Relaxed structures from a DFT study of Mo(C6H6)2 adsorbed on Si-terminated tetragonal MoSi2(112) precovered with 1.2 C6H6 per nm²

They can include metastable forms and reference structures, such as a clean host or a free molecule. Learned potentials proposed many of the starting structures, and made any amorphous part.

A slab (C24H24Mo33Si80), relaxed in rev-vdW-DF2 with the first 64 atoms held:
161
Lattice="12.8556 0 0 -0.0108 12.8556 0 0 0 27.5" pbc="T T F"
Si 0.033 0.033 6
Si 6.461 0.033 6
Si 3.244 3.247 6
Si 9.672 3.247 6
Si 0.028 6.461 6
Si 6.456 6.461 6
Si 3.239 9.675 6
Si 9.667 9.675 6
Si 4.03 0.817 6.673
Si 10.458 0.817 6.673
Si 0.814 4.031 6.673
Si 7.242 4.031 6.673
Si 4.025 7.245 6.673
Si 10.453 7.245 6.673
Si 0.808 10.459 6.673
Si 7.236 10.459 6.673
Mo 1.63 1.631 7.321
Mo 8.058 1.631 7.321
Mo 4.841 4.845 7.321
Mo 11.269 4.845 7.321
Mo 1.624 8.059 7.321
Mo 8.052 8.059 7.321
Mo 4.836 11.273 7.321
Mo 11.263 11.273 7.321
Si 5.657 2.445 7.968
Si 12.085 2.445 7.968
Si 2.44 5.659 7.968
Si 8.868 5.659 7.968
Si 5.652 8.873 7.968
Si 12.079 8.873 7.968
Si 2.435 12.087 7.968
Si 8.863 12.087 7.968
Si 0.015 0.015 8.641
Si 6.443 0.015 8.641
Si 3.226 3.229 8.641
Si 9.654 3.229 8.641
Si 0.01 6.443 8.641
Si 6.438 6.443 8.641
Si 3.221 9.657 8.641
Si 9.649 9.657 8.641
Mo 4.042 0.829 9.289
Mo 10.47 0.829 9.289
Mo 0.826 4.043 9.289
Mo 7.253 4.043 9.289
Mo 4.037 7.257 9.289
Mo 10.465 7.257 9.289
Mo 0.82 10.471 9.289
Mo 7.248 10.471 9.289
Si 1.642 1.643 9.937
Si 8.069 1.643 9.937
Si 4.853 4.857 9.937
Si 11.281 4.857 9.937
Si 1.636 8.071 9.937
Si 8.064 8.071 9.937
Si 4.847 11.285 9.937
Si 11.275 11.285 9.937
Si 5.639 2.427 10.609
Si 12.066 2.427 10.609
Si 2.422 5.641 10.609
Si 8.85 5.641 10.609
Si 5.633 8.855 10.609
Si 12.061 8.855 10.609
Si 2.417 12.069 10.609
Si 8.845 12.069 10.609
Mo 0.027 0.02 11.236
Mo 0.021 6.448 11.235
Mo 6.441 6.45 11.242
Mo 6.443 0.023 11.253
Mo 3.233 3.236 11.27
Mo 9.65 3.228 11.257
Mo 3.226 9.664 11.27
Mo 9.644 9.655 11.258
Si 4.039 0.795 11.85
Si 7.227 4.032 11.845
Si 4.032 7.221 11.842
Si 7.226 10.455 11.841
Si 10.45 0.822 11.864
Si 0.811 4.031 11.868
Si 10.442 7.249 11.865
Si 0.806 10.457 11.867
Si 1.623 1.663 12.697
Si 11.27 4.861 12.738
Si 1.618 8.091 12.703
Si 11.266 11.289 12.742
Si 8.068 1.618 12.758
Si 4.845 4.846 12.767
Si 8.059 8.046 12.765
Si 4.837 11.276 12.764
Mo 12.053 2.415 13.133
Mo 12.046 8.842 13.131
Mo 5.619 2.402 13.178
Mo 2.387 5.628 13.174
Mo 8.842 5.618 13.159
Mo 5.614 8.829 13.165
Mo 8.84 12.048 13.154
Mo 2.381 12.053 13.178
Si 0.068 0.105 13.814
Si 6.435 6.447 13.829
Si 0.06 6.531 13.81
Si 6.447 0.031 13.854
Si 9.718 3.207 13.87
Si 3.186 3.306 13.882
Si 9.702 9.64 13.872
Si 3.184 9.721 13.881
Si 3.775 0.943 14.303
Si 7.295 3.915 14.297
Si 3.814 7.342 14.295
Si 7.236 10.398 14.287
Si 10.541 0.631 14.471
Si 0.485 4.164 14.494
Si 10.535 7.063 14.474
Si 0.472 10.588 14.49
C 10.946 0.275 16.428
C 0.149 4.585 16.45
C 10.956 6.708 16.438
C 0.115 10.998 16.445
H 8.001 6.59 16.628
C 12.386 0.548 16.661
C 11.563 4.308 16.701
C 10.627 5.28 16.697
C 0.484 6.012 16.667
C 12.397 6.989 16.655
C 11.524 10.727 16.679
C 10.594 11.704 16.675
C 0.456 12.421 16.677
H 12.704 1.585 16.785
H 1.537 6.283 16.776
H 12.71 8.03 16.765
H 11.214 9.692 16.84
H 9.54 11.453 16.825
H 1.51 12.682 16.809
H 11.258 3.274 16.872
H 9.578 5.014 16.86
C 7.024 6.962 16.941
H 10.285 0.968 16.975
H 0.818 3.902 17.002
H 6.099 4.979 16.961
H 10.299 7.404 16.991
H 7.657 9.049 17.016
H 0.777 10.308 16.997
C 5.947 6.049 17.131
C 6.827 8.351 17.161
C 4.671 6.533 17.531
C 5.553 8.835 17.565
H 3.847 5.832 17.68
H 5.403 9.905 17.728
C 4.475 7.927 17.75
H 3.498 8.296 18.07
Mo 6.226 7.233 19.05
H 8.943 6.127 19.929
H 7.022 4.544 20.276
C 7.984 6.502 20.292
H 8.638 8.584 20.368
C 6.897 5.607 20.49
C 7.811 7.893 20.542
C 5.638 6.1 20.934
C 6.553 8.386 20.988
H 4.799 5.414 21.063
C 5.465 7.49 21.182
H 6.417 9.455 21.157
H 4.495 7.872 21.507

A slab (C24H24Mo33Si80), relaxed in rev-vdW-DF2 with the first 64 atoms held:
161
Lattice="12.8556 0 0 -0.0108 12.8556 0 0 0 27.5" pbc="T T F"
Si 0.033 0.033 6
Si 6.461 0.033 6
Si 3.244 3.247 6
Si 9.672 3.247 6
Si 0.028 6.461 6
Si 6.456 6.461 6
Si 3.239 9.675 6
Si 9.667 9.675 6
Si 4.03 0.817 6.673
Si 10.458 0.817 6.673
Si 0.814 4.031 6.673
Si 7.242 4.031 6.673
Si 4.025 7.245 6.673
Si 10.453 7.245 6.673
Si 0.808 10.459 6.673
Si 7.236 10.459 6.673
Mo 1.63 1.631 7.321
Mo 8.058 1.631 7.321
Mo 4.841 4.845 7.321
Mo 11.269 4.845 7.321
Mo 1.624 8.059 7.321
Mo 8.052 8.059 7.321
Mo 4.836 11.273 7.321
Mo 11.263 11.273 7.321
Si 5.657 2.445 7.968
Si 12.085 2.445 7.968
Si 2.44 5.659 7.968
Si 8.868 5.659 7.968
Si 5.652 8.873 7.968
Si 12.079 8.873 7.968
Si 2.435 12.087 7.968
Si 8.863 12.087 7.968
Si 0.015 0.015 8.641
Si 6.443 0.015 8.641
Si 3.226 3.229 8.641
Si 9.654 3.229 8.641
Si 0.01 6.443 8.641
Si 6.438 6.443 8.641
Si 3.221 9.657 8.641
Si 9.649 9.657 8.641
Mo 4.042 0.829 9.289
Mo 10.47 0.829 9.289
Mo 0.826 4.043 9.289
Mo 7.253 4.043 9.289
Mo 4.037 7.257 9.289
Mo 10.465 7.257 9.289
Mo 0.82 10.471 9.289
Mo 7.248 10.471 9.289
Si 1.642 1.643 9.937
Si 8.069 1.643 9.937
Si 4.853 4.857 9.937
Si 11.281 4.857 9.937
Si 1.636 8.071 9.937
Si 8.064 8.071 9.937
Si 4.847 11.285 9.937
Si 11.275 11.285 9.937
Si 5.639 2.427 10.609
Si 12.066 2.427 10.609
Si 2.422 5.641 10.609
Si 8.85 5.641 10.609
Si 5.633 8.855 10.609
Si 12.061 8.855 10.609
Si 2.417 12.069 10.609
Si 8.845 12.069 10.609
Mo 0.02 0.027 11.235
Mo 6.448 0.026 11.236
Mo 6.442 6.445 11.247
Mo 3.234 3.235 11.268
Mo 9.662 3.234 11.264
Mo 0.017 6.445 11.251
Mo 3.219 9.653 11.257
Mo 9.646 9.652 11.261
Si 0.791 4.042 11.848
Si 4.025 7.232 11.847
Si 10.447 7.237 11.849
Si 4.031 0.814 11.866
Si 10.455 0.814 11.868
Si 7.221 4.035 11.852
Si 7.241 10.45 11.868
Si 0.812 10.451 11.867
Si 1.663 1.624 12.691
Si 8.087 1.628 12.703
Si 4.854 11.277 12.739
Si 11.279 11.278 12.743
Si 4.84 4.846 12.755
Si 11.267 4.844 12.754
Si 1.612 8.073 12.755
Si 8.036 8.063 12.766
Mo 2.405 12.058 13.129
Mo 8.834 12.056 13.135
Mo 5.628 2.393 13.174
Mo 12.053 2.394 13.171
Mo 2.397 5.622 13.177
Mo 8.825 5.619 13.161
Mo 5.61 8.85 13.158
Mo 12.043 8.855 13.158
Si 0.105 0.073 13.811
Si 6.53 0.071 13.815
Si 6.432 6.442 13.835
Si 0.027 6.451 13.835
Si 3.306 3.187 13.877
Si 9.715 3.187 13.868
Si 3.201 9.727 13.872
Si 9.632 9.706 13.869
Si 0.953 3.763 14.295
Si 7.336 3.833 14.316
Si 10.401 7.238 14.323
Si 3.903 7.303 14.3
Si 4.151 0.498 14.489
Si 10.588 0.498 14.495
Si 7.04 10.549 14.48
Si 0.618 10.553 14.477
H 11.275 4.875 15.755
H 7.949 7.362 15.834
C 4.561 0.158 16.443
C 0.298 10.997 16.435
C 6.678 10.978 16.432
C 11.029 0.173 16.452
C 0.571 12.441 16.643
C 6.954 12.419 16.649
C 5.984 0.501 16.665
C 12.454 0.521 16.66
H 12.664 6.751 16.669
H 9.41 9.172 16.709
C 5.252 10.637 16.68
C 11.732 10.655 16.709
C 4.277 11.569 16.685
C 10.754 11.586 16.713
H 6.244 1.556 16.788
H 12.713 1.577 16.779
C 11.292 5.066 16.83
H 5.003 9.584 16.84
H 7.994 12.734 16.767
H 1.609 12.762 16.752
C 8.156 7.415 16.905
H 11.496 9.601 16.879
H 3.243 11.262 16.854
H 9.718 11.289 16.893
H 3.873 0.824 16.991
H 10.344 0.838 17.006
H 1.001 10.345 16.981
H 7.362 10.324 16.995
H 9.882 3.467 17.277
C 12.079 6.128 17.35
H 7.011 5.622 17.367
C 8.988 8.449 17.408
C 10.505 4.264 17.692
C 7.627 6.43 17.771
Mo 9.902 6.441 18.1
C 12.096 6.386 18.744
C 9.281 8.527 18.794
C 10.528 4.509 19.093
H 12.692 7.206 19.146
C 7.911 6.502 19.163
H 9.924 9.32 19.179
C 11.326 5.567 19.617
C 8.728 7.554 19.673
H 9.92 3.903 19.766
H 7.522 5.742 19.842
H 11.322 5.769 20.689
H 8.96 7.59 20.739

A slab (C24H24Mo33Si80), relaxed in rev-vdW-DF2 with the first 64 atoms held:
161
Lattice="12.8556 0 0 -0.0108 12.8556 0 0 0 27.5" pbc="T T F"
Si 0.033 0.033 6
Si 6.461 0.033 6
Si 3.244 3.247 6
Si 9.672 3.247 6
Si 0.028 6.461 6
Si 6.456 6.461 6
Si 3.239 9.675 6
Si 9.667 9.675 6
Si 4.03 0.817 6.673
Si 10.458 0.817 6.673
Si 0.814 4.031 6.673
Si 7.242 4.031 6.673
Si 4.025 7.245 6.673
Si 10.453 7.245 6.673
Si 0.808 10.459 6.673
Si 7.236 10.459 6.673
Mo 1.63 1.631 7.321
Mo 8.058 1.631 7.321
Mo 4.841 4.845 7.321
Mo 11.269 4.845 7.321
Mo 1.624 8.059 7.321
Mo 8.052 8.059 7.321
Mo 4.836 11.273 7.321
Mo 11.263 11.273 7.321
Si 5.657 2.445 7.968
Si 12.085 2.445 7.968
Si 2.44 5.659 7.968
Si 8.868 5.659 7.968
Si 5.652 8.873 7.968
Si 12.079 8.873 7.968
Si 2.435 12.087 7.968
Si 8.863 12.087 7.968
Si 0.015 0.015 8.641
Si 6.443 0.015 8.641
Si 3.226 3.229 8.641
Si 9.654 3.229 8.641
Si 0.01 6.443 8.641
Si 6.438 6.443 8.641
Si 3.221 9.657 8.641
Si 9.649 9.657 8.641
Mo 4.042 0.829 9.289
Mo 10.47 0.829 9.289
Mo 0.826 4.043 9.289
Mo 7.253 4.043 9.289
Mo 4.037 7.257 9.289
Mo 10.465 7.257 9.289
Mo 0.82 10.471 9.289
Mo 7.248 10.471 9.289
Si 1.642 1.643 9.937
Si 8.069 1.643 9.937
Si 4.853 4.857 9.937
Si 11.281 4.857 9.937
Si 1.636 8.071 9.937
Si 8.064 8.071 9.937
Si 4.847 11.285 9.937
Si 11.275 11.285 9.937
Si 5.639 2.427 10.609
Si 12.066 2.427 10.609
Si 2.422 5.641 10.609
Si 8.85 5.641 10.609
Si 5.633 8.855 10.609
Si 12.061 8.855 10.609
Si 2.417 12.069 10.609
Si 8.845 12.069 10.609
Mo 0.02 0.027 11.235
Mo 6.448 0.026 11.236
Mo 6.443 6.445 11.248
Mo 3.234 3.236 11.268
Mo 9.662 3.234 11.264
Mo 0.017 6.445 11.252
Mo 3.219 9.653 11.257
Mo 9.646 9.652 11.261
Si 0.791 4.042 11.848
Si 4.025 7.232 11.847
Si 10.448 7.237 11.849
Si 4.032 0.815 11.866
Si 10.456 0.814 11.868
Si 7.222 4.035 11.852
Si 7.241 10.45 11.868
Si 0.812 10.451 11.867
Si 1.663 1.624 12.691
Si 8.087 1.628 12.703
Si 4.855 11.277 12.739
Si 11.28 11.279 12.743
Si 4.84 4.846 12.755
Si 11.267 4.845 12.754
Si 1.613 8.073 12.755
Si 8.036 8.063 12.765
Mo 2.405 12.058 13.129
Mo 8.834 12.056 13.135
Mo 5.628 2.393 13.174
Mo 12.053 2.394 13.171
Mo 2.397 5.622 13.177
Mo 8.826 5.62 13.162
Mo 5.61 8.85 13.158
Mo 12.043 8.855 13.159
Si 0.105 0.073 13.811
Si 6.531 0.07 13.815
Si 6.432 6.442 13.835
Si 0.027 6.452 13.836
Si 3.307 3.187 13.878
Si 9.715 3.187 13.868
Si 3.202 9.727 13.872
Si 9.633 9.707 13.868
Si 0.953 3.763 14.295
Si 7.336 3.835 14.316
Si 10.399 7.24 14.322
Si 3.904 7.303 14.3
Si 4.152 0.496 14.489
Si 10.588 0.499 14.495
Si 7.041 10.547 14.48
Si 0.62 10.553 14.477
H 11.267 4.886 15.746
H 7.932 7.354 15.855
C 4.564 0.155 16.443
C 0.302 10.999 16.434
C 6.68 10.974 16.433
C 11.031 0.172 16.451
C 0.574 12.443 16.641
C 5.987 0.498 16.666
C 12.455 0.522 16.659
H 12.681 6.72 16.706
H 9.428 9.158 16.683
C 5.254 10.634 16.68
C 11.737 10.656 16.709
C 4.279 11.566 16.685
C 10.758 11.585 16.712
C 6.957 12.415 16.651
H 6.248 1.552 16.789
H 12.712 1.578 16.778
C 11.276 5.058 16.823
H 5.005 9.581 16.841
H 7.997 12.729 16.769
H 1.611 12.766 16.75
C 8.154 7.421 16.922
H 11.503 9.601 16.878
H 3.245 11.26 16.854
H 9.722 11.286 16.892
H 3.876 0.821 16.992
H 10.345 0.836 17.007
H 1.006 10.347 16.98
H 7.364 10.32 16.995
H 9.831 3.479 17.226
H 6.987 5.655 17.431
C 12.078 6.096 17.37
C 9.008 8.45 17.399
C 10.465 4.256 17.663
C 7.622 6.459 17.812
Mo 9.901 6.437 18.106
C 12.087 6.326 18.769
C 9.324 8.544 18.778
C 10.478 4.475 19.068
H 9.984 9.333 19.141
C 7.927 6.548 19.199
H 12.695 7.126 19.193
C 11.293 5.505 19.62
H 9.85 3.869 19.723
C 8.771 7.592 19.68
H 7.535 5.804 19.894
H 11.281 5.687 20.696
H 9.02 7.641 20.742

A slab (C24H24Mo33Si80), relaxed in rev-vdW-DF2 with the first 64 atoms held:
161
Lattice="12.8556 0 0 -0.0108 12.8556 0 0 0 27.5" pbc="T T F"
Si 0.033 0.033 6
Si 6.461 0.033 6
Si 3.244 3.247 6
Si 9.672 3.247 6
Si 0.028 6.461 6
Si 6.456 6.461 6
Si 3.239 9.675 6
Si 9.667 9.675 6
Si 4.03 0.817 6.673
Si 10.458 0.817 6.673
Si 0.814 4.031 6.673
Si 7.242 4.031 6.673
Si 4.025 7.245 6.673
Si 10.453 7.245 6.673
Si 0.808 10.459 6.673
Si 7.236 10.459 6.673
Mo 1.63 1.631 7.321
Mo 8.058 1.631 7.321
Mo 4.841 4.845 7.321
Mo 11.269 4.845 7.321
Mo 1.624 8.059 7.321
Mo 8.052 8.059 7.321
Mo 4.836 11.273 7.321
Mo 11.263 11.273 7.321
Si 5.657 2.445 7.968
Si 12.085 2.445 7.968
Si 2.44 5.659 7.968
Si 8.868 5.659 7.968
Si 5.652 8.873 7.968
Si 12.079 8.873 7.968
Si 2.435 12.087 7.968
Si 8.863 12.087 7.968
Si 0.015 0.015 8.641
Si 6.443 0.015 8.641
Si 3.226 3.229 8.641
Si 9.654 3.229 8.641
Si 0.01 6.443 8.641
Si 6.438 6.443 8.641
Si 3.221 9.657 8.641
Si 9.649 9.657 8.641
Mo 4.042 0.829 9.289
Mo 10.47 0.829 9.289
Mo 0.826 4.043 9.289
Mo 7.253 4.043 9.289
Mo 4.037 7.257 9.289
Mo 10.465 7.257 9.289
Mo 0.82 10.471 9.289
Mo 7.248 10.471 9.289
Si 1.642 1.643 9.937
Si 8.069 1.643 9.937
Si 4.853 4.857 9.937
Si 11.281 4.857 9.937
Si 1.636 8.071 9.937
Si 8.064 8.071 9.937
Si 4.847 11.285 9.937
Si 11.275 11.285 9.937
Si 5.639 2.427 10.609
Si 12.066 2.427 10.609
Si 2.422 5.641 10.609
Si 8.85 5.641 10.609
Si 5.633 8.855 10.609
Si 12.061 8.855 10.609
Si 2.417 12.069 10.609
Si 8.845 12.069 10.609
Mo 0.021 0.024 11.237
Mo 6.447 0.027 11.236
Mo 0.018 6.445 11.244
Mo 3.232 3.236 11.266
Mo 9.659 3.236 11.267
Mo 6.445 6.444 11.252
Mo 3.22 9.652 11.258
Mo 9.647 9.653 11.255
Si 4.025 7.229 11.847
Si 10.46 7.223 11.838
Si 4.026 0.817 11.869
Si 10.458 0.819 11.873
Si 0.795 4.031 11.868
Si 7.217 4.039 11.852
Si 0.812 10.452 11.862
Si 7.239 10.453 11.863
Si 1.652 1.63 12.714
Si 8.088 1.626 12.699
Si 1.616 8.069 12.747
Si 8.032 8.069 12.74
Si 4.854 11.277 12.738
Si 11.286 11.277 12.73
Si 4.844 4.847 12.778
Si 11.272 4.852 12.764
Mo 2.406 12.052 13.132
Mo 8.833 12.054 13.132
Mo 5.624 2.392 13.176
Mo 12.055 2.394 13.172
Mo 2.398 5.626 13.166
Mo 8.825 5.621 13.173
Mo 5.612 8.849 13.155
Mo 12.038 8.847 13.153
Si 0.113 0.064 13.819
Si 6.536 0.069 13.815
Si 0.019 6.463 13.826
Si 3.265 3.19 13.851
Si 9.73 3.192 13.876
Si 6.449 6.45 13.855
Si 3.209 9.715 13.871
Si 9.629 9.74 13.866
Si 7.363 3.783 14.308
Si 3.923 7.279 14.3
Si 10.262 7.36 14.274
Si 0.843 3.889 14.388
Si 4.168 0.476 14.497
Si 10.617 0.451 14.497
Si 0.656 10.506 14.46
Si 7.05 10.538 14.467
H 11.553 5.204 15.742
H 3.045 4.79 16.18
C 0.293 10.876 16.422
C 6.719 10.931 16.425
C 4.593 0.102 16.45
C 11.038 0.069 16.455
H 2.413 2.383 16.494
H 11.131 2.928 16.594
C 6.015 0.449 16.677
C 12.466 0.399 16.683
C 11.718 10.542 16.663
C 5.294 10.582 16.675
C 4.315 11.509 16.679
C 10.747 11.479 16.676
C 0.574 12.309 16.67
C 6.989 12.37 16.661
H 12.744 1.447 16.82
H 6.27 1.503 16.814
C 11.622 5.022 16.815
H 5.048 9.527 16.823
H 11.456 9.489 16.799
H 3.281 11.195 16.841
H 9.711 11.174 16.836
H 1.616 12.617 16.785
H 8.027 12.689 16.785
H 10.35 0.722 17.02
H 3.911 0.753 17.021
H 0.983 10.201 16.957
H 7.417 10.267 16.963
C 2.743 4.426 17.165
C 2.391 3.062 17.35
C 11.371 3.719 17.308
H 12.214 7.064 17.292
C 11.989 6.072 17.69
Mo 0.603 4.346 18.115
H 2.927 6.389 18.087
C 2.677 5.337 18.245
C 1.983 2.593 18.623
C 11.438 3.456 18.699
H 1.696 1.55 18.767
H 11.25 2.453 19.085
C 12.049 5.821 19.088
C 2.287 4.872 19.529
C 11.756 4.519 19.589
C 1.944 3.503 19.718
H 12.328 6.619 19.778
H 2.219 5.568 20.367
H 1.616 3.156 20.7
H 11.833 4.325 20.66

A slab (C24H24Mo33Si80), relaxed in rev-vdW-DF2 with the first 64 atoms held:
161
Lattice="12.8556 0 0 -0.0108 12.8556 0 0 0 27.5" pbc="T T F"
Si 0.033 0.033 6
Si 6.461 0.033 6
Si 3.244 3.247 6
Si 9.672 3.247 6
Si 0.028 6.461 6
Si 6.456 6.461 6
Si 3.239 9.675 6
Si 9.667 9.675 6
Si 4.03 0.817 6.673
Si 10.458 0.817 6.673
Si 0.814 4.031 6.673
Si 7.242 4.031 6.673
Si 4.025 7.245 6.673
Si 10.453 7.245 6.673
Si 0.808 10.459 6.673
Si 7.236 10.459 6.673
Mo 1.63 1.631 7.321
Mo 8.058 1.631 7.321
Mo 4.841 4.845 7.321
Mo 11.269 4.845 7.321
Mo 1.624 8.059 7.321
Mo 8.052 8.059 7.321
Mo 4.836 11.273 7.321
Mo 11.263 11.273 7.321
Si 5.657 2.445 7.968
Si 12.085 2.445 7.968
Si 2.44 5.659 7.968
Si 8.868 5.659 7.968
Si 5.652 8.873 7.968
Si 12.079 8.873 7.968
Si 2.435 12.087 7.968
Si 8.863 12.087 7.968
Si 0.015 0.015 8.641
Si 6.443 0.015 8.641
Si 3.226 3.229 8.641
Si 9.654 3.229 8.641
Si 0.01 6.443 8.641
Si 6.438 6.443 8.641
Si 3.221 9.657 8.641
Si 9.649 9.657 8.641
Mo 4.042 0.829 9.289
Mo 10.47 0.829 9.289
Mo 0.826 4.043 9.289
Mo 7.253 4.043 9.289
Mo 4.037 7.257 9.289
Mo 10.465 7.257 9.289
Mo 0.82 10.471 9.289
Mo 7.248 10.471 9.289
Si 1.642 1.643 9.937
Si 8.069 1.643 9.937
Si 4.853 4.857 9.937
Si 11.281 4.857 9.937
Si 1.636 8.071 9.937
Si 8.064 8.071 9.937
Si 4.847 11.285 9.937
Si 11.275 11.285 9.937
Si 5.639 2.427 10.609
Si 12.066 2.427 10.609
Si 2.422 5.641 10.609
Si 8.85 5.641 10.609
Si 5.633 8.855 10.609
Si 12.061 8.855 10.609
Si 2.417 12.069 10.609
Si 8.845 12.069 10.609
Mo 0.026 0.02 11.236
Mo 6.445 0.02 11.247
Mo 0.022 6.448 11.235
Mo 3.231 3.237 11.264
Mo 9.649 3.226 11.261
Mo 6.44 6.45 11.252
Mo 3.227 9.665 11.268
Mo 9.645 9.655 11.257
Si 7.234 4.026 11.849
Si 4.035 7.223 11.848
Si 7.223 10.459 11.847
Si 4.034 0.797 11.852
Si 10.449 0.822 11.868
Si 0.811 4.028 11.868
Si 10.445 7.248 11.867
Si 0.806 10.46 11.866
Si 1.627 1.661 12.703
Si 11.275 4.861 12.742
Si 1.618 8.092 12.692
Si 11.268 11.291 12.739
Si 8.062 1.615 12.766
Si 4.84 4.843 12.754
Si 8.066 8.047 12.755
Si 4.837 11.271 12.755
Mo 12.054 2.416 13.135
Mo 12.05 8.843 13.129
Mo 5.617 2.402 13.162
Mo 2.389 5.627 13.171
Mo 8.85 5.622 13.158
Mo 5.614 8.829 13.177
Mo 8.84 12.045 13.158
Mo 2.383 12.057 13.174
Si 6.442 0.009 13.835
Si 0.071 0.103 13.815
Si 0.068 6.533 13.812
Si 6.446 6.459 13.836
Si 9.705 3.213 13.868
Si 3.184 3.289 13.868
Si 9.719 9.637 13.872
Si 3.179 9.736 13.878
Si 3.833 0.911 14.316
Si 7.238 3.976 14.32
Si 3.76 7.382 14.296
Si 7.294 10.338 14.3
Si 10.548 0.622 14.48
Si 0.495 4.16 14.495
Si 10.547 7.056 14.477
Si 0.489 10.58 14.489
H 4.864 4.813 15.76
H 7.323 1.498 15.868
C 10.977 0.26 16.432
C 10.992 6.735 16.434
C 0.148 10.99 16.443
C 0.169 4.6 16.451
C 12.417 0.538 16.65
C 12.436 7.008 16.642
H 9.143 2.988 16.672
C 11.581 4.335 16.71
C 10.651 5.314 16.706
C 0.516 6.024 16.66
H 6.715 6.235 16.675
C 11.559 10.715 16.685
C 10.626 11.689 16.679
C 0.49 12.413 16.666
H 12.731 1.578 16.768
C 5.049 4.838 16.836
H 1.572 6.284 16.779
H 12.757 8.046 16.752
H 9.574 11.44 16.84
H 1.544 12.675 16.789
C 7.403 1.722 16.933
H 11.283 3.299 16.889
H 9.596 5.077 16.874
H 11.254 9.68 16.854
H 10.322 0.944 16.994
H 0.833 3.915 17.005
H 10.339 7.437 16.981
H 0.814 10.302 16.992
H 3.47 3.407 17.284
C 8.441 2.573 17.396
C 6.097 5.644 17.356
H 5.637 0.564 17.465
C 4.255 4.044 17.699
C 6.448 1.197 17.835
Mo 6.439 3.477 18.119
C 8.549 2.893 18.774
C 6.348 5.673 18.752
H 9.345 3.552 19.126
C 4.494 4.078 19.101
C 6.552 1.507 19.22
H 7.157 6.284 19.154
C 5.537 4.895 19.625
C 7.604 2.348 19.688
H 3.895 3.463 19.774
H 5.814 1.121 19.924
H 7.665 2.601 20.748
H 5.734 4.9 20.699
